PW6B95-D3(BJ)//ωB97X-D3(BJ) run on gas-phase abstraction reaction of ScCl₃ with SiH₃ to give ScCl₂ and SiH₃Cl (remark: the same calculation in ωB97M-V missed its lab check on activation energies; the saddle lies below the separated products) finished: activation enthalpy at 298 K (from separated reactants, doublet path) = -28.7 kJ/mol
r2SCAN-D4//PBE0-D3(BJ) run on gas-phase reaction Ti(OEt)4 + NH3 → Ti(NH2)(OEt)3 + EtOH (remark: not checked against measurements; the saddle lies below the separated products; the barrier from the reactants' complex may be much higher) finished: activation enthalpy at 298 K (one step, from separated reactants) = 44.3 kJ/mol
ωB97M(2)//PBE0-D3(BJ) run on gas-phase reaction Nb(OiPr)5 + H2O → Nb(OH)(OiPr)4 + iPrOH (remark: not checked against measurements; the saddle lies below the separated products; the reactants first form a complex; the barrier from the reactants' complex may be much higher) finished: activation enthalpy at 298 K (one step, from separated reactants) = -19.0 kJ/mol
r2SCAN-D4//PBE0-D3(BJ) run on gas-phase reaction Zn(NEt2)2 → Zn(NHEt)(NEt2) + C2H4 (remark: not checked against measurements) finished: activation enthalpy at 298 K (one step) = 254.0 kJ/mol